First-principles data

GaPSeS$_{3}$ (P1) / r2SCAN (remark: signs depend on the cell's orientation) / SHG coefficient d$_{14}$ -23.0 pm/V / SHG coefficient d$_{32}$ 11.7 pm/V / SHG coefficient d$_{31}$ -11.5 pm/V / SHG coefficient d$_{11}$ -6.02 pm/V / SHG coefficient d$_{23}$ -4.67 pm/V / SHG coefficient d$_{13}$ -3.35 pm/V
KC3O4N3 (C2/m) / HSE06+SOC / undoped Seebeck coefficient at 900 K 132 uV/K
AgIn5Te8 (P-42m), at 300 K / r2SCAN+rVV10 / median group velocity v$_{g}$ of the heat carriers in the most thermally resistive direction 1.1 km s⁻¹ / median relaxation time τ of the heat carriers in the most thermally resistive direction 37 ps
CuCdAlS$_{3}$ (Cm), absolute temperature 300 K / r2SCAN / median heat-carrier MFP 160 nm / median v$_{g}$ (heat carriers) 2.6 km s⁻¹ / median phonon scattering time for heat-carrying modes 51 ps
Ta2O5 (Pmmn), at 600 K / r2SCAN / median heat-carrier MFP 5.7 nm / median v$_{g}$ (heat carriers) 4.1 km s⁻¹ / median phonon scattering time for heat-carrying modes 1.5 ps
CsLaP$_{4}$O$_{12}$ (P2$_{1}$) / r2SCAN / electronic part of the relative permittivity (ε$_{el}$) 2.43 / ε$_{ion}$ 4.35 / refractive index 1.56 / optical anisotropy Δn 0.006 / below-gap reflectance 0.048 / α$_{el}$ 22.9 Å³ per formula unit
Mg$_{3}$MnO$_{2}$(BO$_{3}$)$_{2}$ (C2/m) / r2SCAN+U and HSE06 / electronic part of the relative permittivity (ε$_{el}$) 3.85 / ε$_{ion}$ 6.08 / refractive index 1.96 / optical anisotropy Δn 0.290 / below-gap reflectance 0.106 / α$_{el}$ 15.2 Å³ per formula unit
Ca$_{3}$Si$_{2}$O$_{7}$ (P2$_{1}$/c), n-type conduction / HSE06+SOC / maximum power factor divided by relaxation time at 300 K 3.0 ×10¹⁰ W/(m K² s) / maximum power factor divided by relaxation time at 600 K 8.1 ×10¹⁰ W/(m K² s) / maximum power factor divided by relaxation time at 900 K 15 ×10¹⁰ W/(m K² s)
KNaGdTaO$_{5}$ (P4/nmm), absolute temperature 300 K / r2SCAN / frequency below which phonons contribute 50% of κ$_{L}$ 46 cm⁻¹ / frequency below which phonons contribute 90% of κ$_{L}$ 282 cm⁻¹
Ti3V2O9 (C2/c) / r2SCAN+U (remark: without LO-TO splitting) / top zone-centre optical mode 801 cm⁻¹
Ba$_{3}$LaInO$_{6}$ (R$\bar{3}$c) / r2SCAN / maximum phonon frequency 517 cm⁻¹ / phonon band centre 225 cm⁻¹ / θ$_{D}$ (from mean phonon frequency) 431 K / maximum phonon gap 0 cm⁻¹ / energy of zero-point lattice vibrations 41.8 meV per atom / specific heat at constant volume at 298 K 0.319 J/g·K
Sm$_{3}$FeAlS$_{7}$ (P6$_{3}$) / r2SCAN and PBEsol+U / electronic part of the relative permittivity (ε$_{el}$) 7.62 / ε$_{ion}$ 9.32 / refractive index 2.76 / optical anisotropy Δn 0.032 / below-gap reflectance 0.219 / α$_{el}$ 42.1 Å³ per formula unit